Simulation summary

crystal  space group  case  functional  remark  result
Zr2IClBr4  Cm  Cm ordering, 33% unlike pairs  vdW-DF-cx  doubtful: it includes the strain energy of another functional's geometry  formation energy -1.76 eV per atom
WTiO4  C2/m  -  HSE06 hybrid DFT  -  computed band gap 0.00 eV
C16H30Si2  P-1  at 1 gigapascals  HSE06+D3(BJ)  -  computed smallest direct gap 4.913 eV; hole mass (harmonic mean over directions) 2.658 m_e
SrSbVO5  P-1  -  HSE06 hybrid DFT  -  volume 16.2 Å³ per atom
GaIn2PtZr4  P4mm  -  r2SCAN meta-GGA  -  density 8.849 g/cm³; mean distance to the nearest neighbour 2.982 Å
CuSrSF  P4/nmm  uniaxial ε_[001] = -3.6%, ε_⊥ = 0  r2SCAN meta-GGA  -  mean electron effective mass 0.37 electron masses
Mn3VNb2  P6_3/mmc  FM configuration  HSE06 hybrid DFT  doubtful  net magnetic moment 0.92 μB per atom
Pt5Ni3Si4  I-42m  I-42m ordering, 42% unlike pairs  LAK  doubtful: it includes the strain energy of another functional's geometry  energy relative to the I-42m order with 75% unlike pairs 40.68 meV/atom
TiGeO4  C2/m  -  r2SCAN meta-GGA  -  median energy of the optical transitions 7.427 eV
Ta2NaKO6  Amm2  at 10 gigapascals  DFT (PBEsol)  without LO-TO splitting  highest zone-center phonon frequency 945 cm⁻¹
Cu4CaBaO6  P2_1/m  -  DFT (PBEsol)  -  shear modulus (Hill average) 23.77 GPa; Young's modulus (Hill average) 62.51 GPa; Poisson's ratio (Hill average) 0.315; longitudinal speed of sound in a polycrystal 4.084 km/s; transverse speed of sound in a polycrystal 2.123 km/s
AlIr6Zr  P4/mmm  -  r2SCAN meta-GGA  -  elastic constant C33 399.1 GPa; elastic constant C44 192.1 GPa; Poisson's ratio (Hill average) 0.305; longitudinal speed of sound in a polycrystal 5.139 km/s; transverse speed of sound in a polycrystal 2.720 km/s; elastic Debye temperature 368.9 K
Ni2UB2C  I4/mmm  -  DFT (PBEsol)  -  net magnetic moment 0.00 μB per atom
Bi2Yb4O  I4/mmm  -  PBE0  4f levels left out  computed band gap 1.69 eV
Ga5Pd  I4/mcm  [110], [001] shear strain component = +6.75%  r2SCAN meta-GGA  -  mean distance to the nearest neighbour 2.585 Å; shortest distance from Pd to its first shell of neighbours 2.483 Å; longest distance from Pd to its first shell of neighbours 2.749 Å
Sr2CaLaNi8  R3m  at 8 GPa  r2SCAN meta-GGA  -  density of states within about 0.4 eV of the Fermi level 0.659 states/eV per atom
AgMnTiSe4  Imma  -  MACE-MPA-0 (machine-learned potential)  -  formation energy -0.65 eV per atom
AlRu4Nb2Ti  R-3m  R-3m ordering, 50% unlike pairs  SevenNet-l3i5 (machine-learned potential)  -  volume 15.2 Å³ per atom
Pd5MnCd4  P4/mmm  AFM stacking of FM (100) layers  HSE06 hybrid DFT  doubtful  energy relative to the ferromagnetic start -41.15 meV per Mn atom
HfSrF6  R-3  -  r²SCANh  -  computed smallest direct gap 9.069 eV
PbMgBa  P4/nmm  -  HSE06 hybrid DFT  -  formation energy -0.61 eV per atom
SnFeBe4  F-43m  -  BEEF-vdW  without LO-TO splitting  highest zone-center phonon frequency 722 cm⁻¹
Al4N2AsSb  Pmm2  -  HSE06 hybrid DFT  -  formation energy -0.48 eV per atom
C3H6N8  P-1  at 2 GPa  r²SCAN+D3(BJ)  -  longest distance from C to its first shell of neighbours 1.386 Å; change in volume -7.068 %
Sn2InNi2  P3m1  -  PET-OMat-S (machine-learned potential)  -  lowest optical phonon at the zone centre (negative if imaginary) 73.32 cm⁻¹
Ni2LaGe2  I4/mmm  -  PBEsol+DMFT  -  largest lasting moment of a d shell in the paramagnet 0.099 μB; largest instantaneous moment of a d shell 0.997 μB; mass enhancement of the quasiparticles 1.250
Si6C5Sn  P3m1  -  HSEsol  -  density of states within about 0.4 eV of the Fermi level 0.177 states/eV per atom
FeLaCN  P4/nmm  at 20 gigapascals  PBEsol+DMFT  -  largest lasting moment of a d shell in the paramagnet 0.203 μB; largest instantaneous moment of a d shell 1.712 μB; mass enhancement of the quasiparticles 1.355
Sn4S6SeTe  P3m1  constrained to the Zr4S6SeTe lattice  HSE06 hybrid DFT  -  density of states within about 0.4 eV of the Fermi level 0.100 states/eV per atom
Bi2AgPd9  P4/mmm  at 6 gigapascals  HSE06 hybrid DFT  -  computed band gap 0.00 eV
Bi2TiSb  Cmc2_1  constrained to the HfBi2Sb lattice  SCAN  -  density of states within about 0.2 eV of the Fermi level 0.569 states/eV per atom
Ta8Sb  I4/mmm  -  DFT-LDA  -  density of states within about 0.2 eV of the Fermi level 0.965 states/eV per atom